crystal  space group  functional  result
N4 Sc2 Se1 Si2  No. 38  r2SCAN+rVV10  ρ 3.83 g/cc; cohesive energy (E$_{coh}$) 6.00 eV per atom
Ta2NO7  C2/m  r2SCAN+rVV10  E$_f$ -1.97 eV per atom